Computed values

At the SevenNet-l3i5 (machine-learned potential) level, half-Heusler TiNiGe [F-43m] (+2.4% uniaxial strain along [111], other dimensions held) shows a total energy per atom referenced to zero strain of 6.083 meV atom⁻¹ and a uniaxial stress σ (positive in tension) of 5.358 GPa.

At the DFT (LDA) level, Zn3Sb2 [C2/m] (+2.4% biaxial strain in the (010) plane, other dimensions held) shows a total energy per atom referenced to zero strain of 11.09 meV atom⁻¹ and an average in-plane stress (σxx + σyy)/2 (tensile > 0) of 3.055 GPa.

At the SevenNet-0 (machine-learned potential) level, Co2Ag2Ir3 [Cm] (+0.8% (001) biaxial strain) (remark: doubtful: it relaxed to a cell whose proportions differ from the given one's by over 8%) shows a total energy per atom referenced to zero strain of 0.498 meV atom⁻¹ and an average in-plane stress (σxx + σyy)/2 (tensile > 0) of 0.647 GPa.

At the rigid-ion Morse (force field) level, tin(IV) oxide (SnO2) [Fd-3m] (uniaxial [110] strain of -2.4%) shows a total energy per atom referenced to zero strain of 4.386 meV atom⁻¹ and a uniaxial stress σ (positive in tension) of -3.905 GPa.

At the DFT (r2SCAN) level, WAu4 [I4/m] (uniaxial [100] strain of -2%) shows a total energy per atom referenced to zero strain of 1.264 meV atom⁻¹ and a uniaxial stress σ (positive in tension) of -1.105 GPa.

According to PET-OMAD-S (machine-learned potential), YSc3In2N6 [Amm2] (-3.6% (001) biaxial strain) has a total energy per atom referenced to zero strain of 36.86 meV atom⁻¹ and an average in-plane stress (σxx + σyy)/2 (tensile > 0) of -13.53 GPa.

According to DFT (r2SCAN), alpha-niobium(IV) oxide (+0.5% (001) biaxial strain) has a total energy per atom referenced to zero strain of 0.679 meV atom⁻¹ and an average in-plane stress (σxx + σyy)/2 (tensile > 0) of 1.849 GPa.

At the DFT (LDA) level, chalcopyrite AgInSe2 [I-42d] (-0.5% biaxial strain in the (110) plane) shows a total energy per atom referenced to zero strain of 0.310 meV atom⁻¹ and an average in-plane stress (σxx + σyy)/2 (tensile > 0) of -0.366 GPa.

At the MACE-MPA-0 (machine-learned potential) level, TiVGe [I4/mmm] ([100], [001] shear strain component = +2.25%) shows a total energy per atom referenced to zero strain of 1.864 meV atom⁻¹ and a tangential stress of 1.741 GPa.

At the Stillinger-Weber (force field) level, Hg4SSeTe2 [I-4] (+2.4% biaxial strain in the (100) plane, other dimensions held) shows a total energy per atom referenced to zero strain of 11.32 meV atom⁻¹ and an average in-plane stress (σxx + σyy)/2 (tensile > 0) of 2.405 GPa.

According to DFT (r2SCAN), Mo4Rh8Co3Ni [Cm] (-1% (010) biaxial strain) (remark: doubtful) has a total energy per atom referenced to zero strain of 4.347 meV atom⁻¹ and an average in-plane stress (σxx + σyy)/2 (tensile > 0) of -5.391 GPa.

At the DFT-PBEsol level, Sn4Ge5Si5 [R3m] (-1% (0001) biaxial strain) shows a total energy per atom referenced to zero strain of 2.486 meV atom⁻¹ and an average in-plane stress (σxx + σyy)/2 (tensile > 0) of -1.535 GPa.

According to DFT-PBEsol, Sn5S2Se2Te [R3m] (+0.8% (10-10) biaxial strain) has a total energy per atom referenced to zero strain of 0.859 meV atom⁻¹ and an average in-plane stress (σxx + σyy)/2 (tensile > 0) of 0.677 GPa.

According to SevenNet-0 (machine-learned potential), L10 CoPt [P4/mmm] ([100], [001] shear strain component = +1.12%) has a total energy per atom referenced to zero strain of 0.507 meV atom⁻¹ and a tangential stress of 1.070 GPa.

According to MACE-MPA-0 (machine-learned potential), LiBa4Bi3O12 [Im-3m] (+1% uniaxial strain along [111]) has a total energy per atom referenced to zero strain of 0.595 meV atom⁻¹ and a uniaxial stress σ (positive in tension) of 1.180 GPa.

At the PET-OMat-S (machine-learned potential) level, CsRbK2Pt2Te4 [C2] (+1% (010) biaxial strain) shows a total energy per atom referenced to zero strain of 1.352 meV atom⁻¹ and an average in-plane stress (σxx + σyy)/2 (tensile > 0) of 0.593 GPa.

According to SevenNet-0+D3(BJ) (machine-learned potential), InAl4N2P3 [R3m] (-1% (0001) biaxial strain) has a total energy per atom referenced to zero strain of 1.750 meV atom⁻¹ and an average in-plane stress (σxx + σyy)/2 (tensile > 0) of -1.659 GPa.

At the PET-OMAD-S (machine-learned potential) level, Ta2Nb9 [C2/m] (+4.5% uniaxial strain along [001], other dimensions held) shows a total energy per atom referenced to zero strain of 18.29 meV atom⁻¹ and a uniaxial stress σ (positive in tension) of 7.247 GPa.

According to MACE-MPA-0 (machine-learned potential), Ba2TaO4 [I4/mmm] (uniaxial [001] strain of -1.6%) has a total energy per atom referenced to zero strain of 1.252 meV atom⁻¹ and a uniaxial stress σ (positive in tension) of -1.517 GPa.

At the PET-MAD-S 1.6 (machine-learned potential) level, Sr2Zn4GeSi3 [P-4m2] (+2% biaxial strain in the (001) plane, other dimensions held) shows a total energy per atom referenced to zero strain of 6.746 meV atom⁻¹ and an average in-plane stress (σxx + σyy)/2 (tensile > 0) of 2.690 GPa.

According to hybrid DFT (HSE06), Ca2Ni2O5 [P4/mmm] (+3.6% biaxial strain in (110), no Poisson relaxation) has a total energy per atom referenced to zero strain of 29.81 meV atom⁻¹ and an average in-plane stress (σxx + σyy)/2 (tensile > 0) of 11.26 GPa.

At the MACE-MPA-0 (machine-learned potential) level, Sn3CdS4 [Pm-3m] (-1.6% (001) biaxial strain) shows a total energy per atom referenced to zero strain of 4.682 meV atom⁻¹ and an average in-plane stress (σxx + σyy)/2 (tensile > 0) of -2.020 GPa.

At the MACE-MPA-0 (machine-learned potential) level, RuCo6 [C2/m] (-0.5% (100) biaxial strain) shows a total energy per atom referenced to zero strain of 0.576 meV atom⁻¹ and an average in-plane stress (σxx + σyy)/2 (tensile > 0) of -1.639 GPa.

At the CHGNet 0.3.0 (machine-learned potential) level, ZnO [R3m] (-3% biaxial strain in the (10-10) plane, other dimensions held) shows a total energy per atom referenced to zero strain of 20.29 meV atom⁻¹ and an average in-plane stress (σxx + σyy)/2 (tensile > 0) of -9.634 GPa.

At the DFT-PBEsol level, La3NbO7 [Cmcm] (uniaxial [010] strain of +2.4%) shows a total energy per atom referenced to zero strain of 3.231 meV atom⁻¹ and a uniaxial stress σ (positive in tension) of 3.110 GPa.

According to DFT (r2SCAN), La2YScO6 [P-6m2] (uniaxial [0001] strain of -3%) has a total energy per atom referenced to zero strain of 18.57 meV atom⁻¹ and a uniaxial stress σ (positive in tension) of -9.959 GPa.

According to PET-OMat-S (machine-learned potential), MnCo3Al2 [P-3m1] (uniaxial [0001] strain of +3%) has a total energy per atom referenced to zero strain of 9.672 meV atom⁻¹ and a uniaxial stress σ (positive in tension) of 8.592 GPa.

At the MACE-MPA-0 (machine-learned potential) level, theta-Al2O3 [C2/m] (+3.6% uniaxial strain along [100]) shows a total energy per atom referenced to zero strain of 7.296 meV atom⁻¹ and a uniaxial stress σ (positive in tension) of 6.733 GPa.

According to PET-OMAD-S (machine-learned potential), Ti2CoPd2Si4 [P-3m1] (uniaxial [11-20] strain of -0.8%) has a total energy per atom referenced to zero strain of 0.359 meV atom⁻¹ and a uniaxial stress σ (positive in tension) of -0.906 GPa.

At the EAM (force field) level, PtPd4Ag3Au [Imm2] ([001], [100] shear strain component = +2.25%) shows a total energy per atom referenced to zero strain of 1.549 meV atom⁻¹ and a tangential stress of 1.416 GPa.

According to MS-B86bl, PtLi7 [Fm-3m] (+2% biaxial strain in the (001) plane) has a total energy per atom referenced to zero strain of 1.005 meV atom⁻¹ and an average in-plane stress (σxx + σyy)/2 (tensile > 0) of 0.546 GPa.

At the PET-MAD-S 1.6+D3(BJ) (machine-learned potential) level, demicheleite-(Br) (bismuth thiobromide) (+2.4% (010) biaxial strain) shows a total energy per atom referenced to zero strain of 3.753 meV atom⁻¹ and an average in-plane stress (σxx + σyy)/2 (tensile > 0) of 0.863 GPa.